DFT results

Task: estimate the r²SCAN result for La3FeAu in C2/m.
Answer: density of states within about 0.2 eV of the Fermi energy 0.915 states/eV per atom, spin polarisation of the electronic states near the Fermi level -13.51 % and largest on-site spin moment 2.467 μB

Task: estimate the DD-r2SCANH result for As substituting for Se (6-fold site) in CsGaSe2 in C2 (1 in 16).
Answer: calculated E_LUMO − E_HOMO 2.702 eV, net spin magnetisation per cell 1 μB and largest on-site spin moment 0.384 μB

Task: estimate the GGA-PBEsol result for Zr₂N₂O in I4/mmm.
Answer: softest optical mode frequency at q = 0 (negative if unstable) 163.2 1/cm

Task: estimate the WC result for Bi2OS2 in C2/m.
Answer: atomic volume 22.4 Å³/atom

Task: estimate the GGA-PBEsol result for a neutral Sr vacancy in Sr2ScRuO6 in R-3 (30-atom cell, from the pure elements) (remark: not the ground state; doubtful).
Answer: E_form 6.97 eV

Task: estimate the r2SCAN+rVV10 result for NaAlP₂Se₆ in C2.
Answer: calculated VBM–CBM gap 2.33 eV

Task: estimate the r²SCAN result for Co incorporated on the Pt sublattice (next to 1 Mn and 11 Pt) in MnPt₈ in I4/mmm (1 of 24 replaced).
Answer: lattice parameter a 8.310 Å, c 3.920 Å, ⟨d⟩ from the doped site to its 12 NNs 2.746 Å and relative change in mean atomic volume -0.649 %

Q: What does GGA-PBEsol give for the neutral vacancy (site 1 of 2) in elemental ruthenium (Ru) in R3̄m (simulation box of 36 atoms)?
A: The density of states within about 0.4 eV of the Fermi energy is 0.880 states/eV per atom.

Q: What does r2SCAN+rVV10 give for a neutral vanadium-site vacancy (14-fold site) in V₅B₂Ge in I4/mcm (32-atom host supercell, chemical potentials taken from the elemental phases) (remark: doubtful: it includes the strain energy of another functional's geometry)?
A: The E_form is 3.68 eV.

Q: What does HSE give for a Rh₃Sn₄(101̄1) slab in R3̄m (3.5-Å-thick slab) (remark: doubtful: it includes the strain energy of another functional's geometry)?
A: The surface energy is 0.96 J/m².

Q: What does HISS give for NaBiZr₂O₆ in C2/m?
A: The calculated widest DOS gap near the Fermi level EF is 4.750 eV and the calculated E_LUMO − E_HOMO is 4.750 eV.

Q: What does PBEsol+DMFT give for Ga incorporated on the Mn sublattice in YCuMnTe₃ in Cmcm (1 of 6 replaced)?
A: The maximum dynamically screened moment of a d shell in the paramagnetic state is 4.192 μB and the largest instantaneous d-shell magnetic moment is 4.253 μB.

Task: estimate the PET-OMAD-S (machine-learned potential) result for a neutral Ti vacancy (site 2 of 3) in Ti7MoC4 in R3m (24-atom cell, from the pure elements).
Answer: E_form 4.65 eV

Task: estimate the GGA-PBEsol result for Cs₂CaCd₂S₄ in C2/m.
Answer: mh* (harmonic average over directions) 0.766 m_e, G_VRH 16.47 GPa, Hill Young's modulus EH 41.66 GPa, isotropic Poisson ratio (VRH) 0.264 and longitudinal sound velocity vl (polycrystalline) 3.440 km s⁻¹

Q: What does r²SCAN give for BaSrCaPbSe₄ in P2/m (remark: doubtful)?
A: The effective mass of electrons is 0.46 m_e.

Q: What does r2SCAN+rVV10 give for a neutral O-site vacancy in SrScPO in Pmc2₁ (32-atom host supercell, chemical potentials taken from the elemental phases)?
A: The E_form is 7.11 eV.

Task: estimate the HSE result for RbNaMgCdBi2 in Pmm2.
Answer: calculated VBM–CBM gap 0.20 eV

Task: estimate the PET-OMat-S+D3(BJ) (machine-learned potential) result for In₈P₂SnAs₅ in P2 (distant dopant pair).
Answer: energy of the pair relative to the two isolated defects 0.051 eV

Q: What does HSE give for Cl incorporated on the F sublattice (site 5 of 5) in AgSeF₅ in Cc (1 of 20 replaced)?
A: The calculated widest DOS gap near the Fermi level EF is 4.389 eV and the calculated E_LUMO − E_HOMO is 4.389 eV.

Q: What does PET-MAD-S 1.6 (machine-learned potential) give for La7Bi3N2 in Cmmm?
A: The formation energy from the elements is -1.14 eV/atom.

Task: estimate the rVV10 result for an atomically thin sheet of Nb₂WMo₂S₁₀ in Cm (layer count 2).
Answer: calculated VBM–CBM gap 0.00 eV

Task: estimate the OFR2 result for Zn incorporated on the Tl sublattice in MgTlF₃ fluoroperovskite (1 of 8 replaced).
Answer: net spin magnetisation per cell 1 μB and largest on-site spin moment 0.405 μB

Task: estimate the PET-OMat-S (machine-learned potential) result for VPd in P4/nmm (remark: without LO-TO splitting).
Answer: highest optical phonon frequency at Γ 258 1/cm

Q: What does OFR2 give for Pb incorporated on the Sb sublattice in TiPd₅Sb in P4/mmm (1 of 4 replaced)?
A: The density of states within about 0.4 eV of the Fermi energy is 0.562 states/eV per atom.